Simulation summary

4H-SiC, Ge-Mg pair (Ge(Si)–Mg(Si)), at the h site of Si and the k site of Si, spin moment 1 μB in charge state -1 and 0 μB in charge state -2 | HSE06 + one-dimensional multiphonon theory (remark: the pair isn't bound at some charges; from an extrapolated curve; other routes probably dominate; such values missed their lab check badly, and real capture can be far faster) | direct multiphonon capture cross-section at 300 K (hole capture at charge -2) 2.8e-16 cm² | direct multiphonon capture cross-section at 150 K (hole capture at charge -2) 3.9e-16 cm² | direct multiphonon capture cross-section at 450 K (hole capture at charge -2) 3.5e-16 cm² | direct multiphonon capture coefficient at 300 K (hole capture at charge -2) 2.6e-09 cm³/s | activation energy of the capture cross-section near 300 K (hole capture at charge -2) 0.00 eV
SiO2 in P42/mnm, rutile type, tensile loading in the [001] direction, transverse and shear stresses relaxed | r2SCAN | strain energy (at 15% tensile strain) 242.8 meV/atom
amorphous GaZnO_x (Ga/Zn = 1/2), 16 non-hydroxyl O atoms (those within 4 Å of the defect) at an O vacancy holding two H (charge +2; as one H on metal and a hydroxyl; the missing O was bonded to 1 Ga and 3 Zn; nearest metals Ga at 1.7 Å, Zn at 2.3 Å, Zn at 2.8 Å, Zn at 3.0 Å and Zn at 3.4 Å) | r2SCAN (remark: not checked against measurements; a learned potential made the glass; without the cell's charged background, about 0.2 eV higher per unit of positive charge) | mean initial-state O 1s binding-energy shift (relative to the same atoms without the defect) 0.16 eV
one N atom replacing one O atom in amorphous In-Ga-Zn oxide (In:Ga:Zn atomic ratio 5:1:6), O site with d(O–Ga) = 1.82 Å, d(O–Zn) = 1.85 Å, d(O–In) = 2.06 Å in the defect-free cell | r2SCAN (remark: a learned potential made the glass; not checked against measurements, and a related check on crystals missed; a single hole may be bound too weakly; one site in one model) | transition level below conduction band (+1/0) 0.26 eV | transition level below conduction band (0/-1) 0.16 eV | transition level above valence band (+1/0) 0.63 eV
bixbyite In2O3, Ga-vacancy pair (Ga(In)–V(In)), 6-fold O-coordinated In site (mean distance 2.18 Å) and 6-fold O-coordinated In site (mean distance 2.19 Å), total magnetic moment 1 μB for q = -2 and 0 μB for q = -3, metastable configuration for q = -2 | r2SCAN (remark: one charge is never the lowest (negative U); this method missed its lab check) | transition level above valence band (-2/-3) 1.08 eV | transition level below conduction band (-2/-3) 0.59 eV
MoC in P-6m2, dissolved Be, rich limits set by the pure elements or spontaneous vacancies, ignoring other compounds | r2SCAN (remark: this method missed its lab check) | equilibrium activation energy of diffusion by Mo vacancies, from its most stable site (Mo-rich) 11.76 eV | equilibrium activation energy of diffusion by C vacancies, from its most stable site (Mo-rich) 6.17 eV | equilibrium activation energy of diffusion by Mo vacancies, from its most stable site (C-rich) 10.90 eV | equilibrium activation energy of diffusion by C vacancies, from its most stable site (C-rich) 7.02 eV
gaseous AlPhCl, name: chloro(phenyl)aluminium | binary-encounter-Bethe (BEB) theory on G0W0 levels//ωB97X-D3(BJ) (remark: not checked against measurements) | electron energy at the peak of the ionization cross section 66 eV
baddeleyite-type HfO2, Lu-Lu pair (Lu(Hf)–Lu(Hf)), total magnetic moment 1 μB for q = -1 and 0 μB for q = -2, metastable configuration at q = -1 | HISS (remark: one charge is never the lowest (negative U); the pair isn't bound at some charges; this method missed its lab check) | transition level above valence band (-1/-2) 1.22 eV | transition level below conduction band (-1/-2) 5.36 eV